Simulation summary

crystal  case  functional  remark  Cl-Si bond distance [Å]  height h above the top non-H atom of the adsorbate-free slab [Å]
bare AlN (10$\bar{1}$0) substrate  Cl atom (bonded to Si; one of 4 alike) of intact adsorbed Si2Cl6, adsorbate coverage of 1.08 per nm²  r2SCAN+rVV10  at best metastable, as a reacted form is lower  2.04  5.2